With PET-OMAD-S (machine-learned potential), we obtain for AlB4N5 (I-4) (at a pressure of 4 GPa) a volume of 7 Å³/atom.